DFT results

Q: What does PBE give for ordered Si1.5Sn0.5C (P3m1) ((0001) biaxial strain, ε = -1.2%)?
A: The strain component in the direction normal to (0001) is 0.550 %.